Calculated properties

[r2SCAN+rVV10] α-cristobalite SiO2(101) with 4.9 single silanols per nm², band of the Si-O stretch of OH bonded to Si (mixed with the bend of OH bonded to Si; motion of the slab's own bonds; the higher in wavenumber of 2 such; 5 modes per cell) at the reacting site after the step O-MoOCl3* + H → O-MoOCl2* + HCl (earlier: MoOCl4 binds at O-H and loses Cl as HCl), 1.6 nm² cell (remark: such values missed their lab check in r2SCAN+rVV10; the product may have lower forms): minimum harmonic wavenumber among the band's modes = 952 cm⁻¹, highest harmonic normal-mode frequency within the band = 976 cm⁻¹
[DFT-PBEsol] rutile TiO2 with 2 In for Ti and 2 interstitial H in 8 formula units, lowest arrangement found, stress-free, space group Pm (remark: not checked against measurements): frequency of the lowest optical mode at Γ in the 26-atom cell without LO-TO splitting = 72 cm⁻¹, Gamma-point frequency of the top optical branch (26-atom cell, nonanalytic term omitted) = 3232 cm⁻¹